First-principles data

compound, case, method, remark, result
non-crystalline SiO2 with 4.1 surface OH groups per square nanometer, "reaction O-[C10H23Si]* + Hf(NMe2)4 → O-Hf(NMe2)3* + [C10H23Si]NMe2 (Hf(NMe2)4 = tetrakis(dimethylamido)hafnium) at a full inhibitor layer of (dimethylamino)dimethyl(octyl)silane (bound by SiMe2(nOct)(NMe2) + H* → SiC10H23* + C2H7N; 2.8 per nm²), less one molecule per cell,, 1.45 nm² surface unit cell", rev-vdW-DF2//r2SCAN+rVV10, not checked against measurements; one patch of a glass that a learned potential made; other bonds change too; the reference layer relaxed to a lower form; the slab has a lower form, E(adsorbed products) − E(separated reactants) -0.09 eV
non-crystalline HfO2 with 6.7 surface OH groups per square nanometer, "reaction O-H* + HfCl4 → O-HfCl3* + HCl at a full inhibitor layer of butyltrihydroxysilane (bound by Si(nBu)(OH)3 + OH* → SiC4H11O3* + H2O; 4.2 per nm²), 1.19 nm² surface unit cell", ωB97M-V//r2SCAN+rVV10, not checked against measurements; one patch of a glass that a learned potential made; other bonds change too; the reference layer relaxed to a lower form, energy of the separated products relative to the separated reactants -0.07 eV
bare TiN(100), "reaction C5H9O2* → C5H9O* + O* at a full inhibitor layer of pivalic acid (bound by tBuCOOH → C5H9O2* + ½ H2; 3.9 per nm²), 1.78 nm² cell", optB88-vdW//r2SCAN+rVV10, r2SCAN+rVV10 missed its lab check on layers' densities and losses; the products may lie far above their lowest places, reaction energy before product desorption 1.79 eV
bare Ru(0001) surface, "reaction Ru(tmm)(CO)3 → Ru(tmm)(CO)2* + CO* (Ru(tmm)(CO)3 = tricarbonyl(trimethylenemethane)ruthenium) at a full inhibitor layer of imidazole (bound by imidazole → C3H3N2* + ½ H2; 4.4 per nm²), 1.57 nm² surface unit cell", rev-vdW-DF2//r2SCAN+rVV10, "not checked against measurements; the inhibitors move aside, over an unknown barrier", E(adsorbed products) − E(separated reactants) -0.40 eV